Calculations on hexagonal CoMoP$_2$ (space group P6$_3$/mmc, no. 194) with r²SCAN yield an absolute value of the nuclear quadrupole coupling constant of cobalt of 2.11 MHz, a highest ν$_{NQR}$(Co) of 0.452 MHz, a zz component of the P electric-field-gradient tensor in its principal axis system of 1.27 ×10²¹ V/m² and a η$_Q$(P) of 0.00. Calculations on monoclinic ClCoS (space group C2/m, no. 12) with r2SCAN+rVV10 yield an absolute value of the nuclear quadrupole coupling constant of sulfur of 9.17 MHz, a highest ν$_{NQR}$(S) of 4.85 MHz, a zz component of the Cl electric-field-gradient tensor in its principal axis system of 4.78 ×10²¹ V/m², a η$_Q$(Cl) of 0.09, an absolute value of the nuclear quadrupole coupling constant of chlorine of 9.45 MHz and a highest ν$_{NQR}$(Cl) of 4.73 MHz. Calculations on tetragonal SnTiZr (space group P4/nmm, no. 129) with r²SCAN yield an absolute value of the nuclear quadrupole coupling constant of titanium of 1.99 MHz, a highest ν$_{NQR}$(Ti) of 0.427 MHz, a zz component of the Sn electric-field-gradient tensor in its principal axis system of -2.29 ×10²¹ V/m² and a η$_Q$(Sn) of 0.00. Calculations on BaScSb (space group I4/mmm) with r2SCAN+rVV10 yield an absolute value of the nuclear quadrupole coupling constant of scandium of 14.4 MHz, a highest ν$_{NQR}$(Sc) of 2.99 MHz, a zz component of the Sb electric-field-gradient tensor in its principal axis system of -0.09 ×10²¹ V/m², a η$_Q$(Sb) of 0.00, an absolute value of the nuclear quadrupole coupling constant of antimony of 1.24 MHz and a highest ν$_{NQR}$(Sb) of 0.373 MHz. With r²SCAN, we obtain for tetragonal CaSr$_2$Zn$_3$ (space group P4/mmm, no. 123) an absolute value of the nuclear quadrupole coupling constant of calcium of 1.09 MHz and a highest ν$_{NQR}$(Ca) of 0.233 MHz. With r²SCAN, we obtain for orthorhombic LaNiZn (space group Pnma, no. 62) an absolute value of the nuclear quadrupole coupling constant of nickel of 25.3 MHz, a highest ν$_{NQR}$(Ni) of 13.0 MHz, a zz component of the Zn electric-field-gradient tensor in its principal axis system of -1.26 ×10²¹ V/m², a η$_Q$(Zn) of 0.16, an absolute value of the nuclear quadrupole coupling constant of zinc of 3.72 MHz and a highest ν$_{NQR}$(Zn) of 1.11 MHz. With r2SCAN+rVV10, we obtain for orthorhombic GeSbY$_2$ (space group Cmcm, no. 63) an absolute value of the nuclear quadrupole coupling constant of antimony of 15.3 MHz and a highest ν$_{NQR}$(Sb) of 4.52 MHz. With r²SCAN, we obtain for orthorhombic AuCaPdSr (space group Amm2, no. 38) an absolute value of the nuclear quadrupole coupling constant of calcium of 0.773 MHz, a highest ν$_{NQR}$(Ca) of 0.161 MHz, a zz component of the Pd electric-field-gradient tensor in its principal axis system of -4.66 ×10²¹ V/m², a η$_Q$(Pd) of 0.31, an absolute value of the nuclear quadrupole coupling constant of palladium of 74.4 MHz and a highest ν$_{NQR}$(Pd) of 21.9 MHz. Calculations on rhombohedral Ba$_2$InPd (space group R3m, no. 160) with r2SCAN+rVV10 yield an absolute value of the nuclear quadrupole coupling constant of indium of 237 MHz and a highest ν$_{NQR}$(In) of 39.5 MHz. Calculations on trigonal HfO$_6$TeZn (space group P-31c, no. 163) with r²SCAN yield an absolute value of the nuclear quadrupole coupling constant of hafnium of 2033 MHz, a highest ν$_{NQR}$(Hf) of 436 MHz, a zz component of the Te electric-field-gradient tensor in its principal axis system of 2.54 ×10²¹ V/m², a η$_Q$(Te) of 0.00, a zz component of the O electric-field-gradient tensor in its principal axis system of 10.9 ×10²¹ V/m² and a η$_Q$(O) of 0.53. With r2SCAN+rVV10, we obtain for C10H14N8NiO2 (space group C2/m) an absolute value of the nuclear quadrupole coupling constant of oxygen of 6.80 MHz and a highest ν$_{NQR}$(O) of 1.87 MHz. With r2SCAN+rVV10, we obtain for triclinic C$_{14}$H$_{15}$ClO$_2$S (space group P-1, no. 2) an absolute value of the nuclear quadrupole coupling constant of chlorine of 68.3 MHz and a highest ν$_{NQR}$(Cl) of 34.2 MHz. Calculations on hexagonal InPtTi (space group P-62m, no. 189) with r²SCAN yield an absolute value of the nuclear quadrupole coupling constant of indium of 192 MHz and a highest ν$_{NQR}$(In) of 32.1 MHz. With r2SCAN+U, we obtain for tetragonal CrOF$_3$ (chromium oxide trifluoride) (space group P4$_1$, no. 76) an absolute value of the nuclear quadrupole coupling constant of oxygen of 1.75 MHz and a highest ν$_{NQR}$(O) of 0.472 MHz. Calculations on rhombohedral C$_2$EuMnO$_6$ (space group R-3, no. 148) with r2SCAN+U yield an absolute value of the nuclear quadrupole coupling constant of manganese of 4.28 MHz, a highest ν$_{NQR}$(Mn) of 1.29 MHz, a zz component of the C electric-field-gradient tensor in its principal axis system of 2.85 ×10²¹ V/m², a η$_Q$(C) of 0.00, a zz component of the O electric-field-gradient tensor in its principal axis system of 12.2 ×10²¹ V/m² and a η$_Q$(O) of 0.95. Calculations on tetragonal Bi$_2$O$_2$Te (bismuth oxytelluride) (space group I4/mmm, no. 139) with r²SCAN yield an absolute value of the nuclear quadrupole coupling constant of oxygen of 0.573 MHz, a highest ν$_{NQR}$(O) of 0.172 MHz, a zz component of the Te electric-field-gradient tensor in its principal axis system of 3.29 ×10²¹ V/m² and a η$_Q$(Te) of 0.00.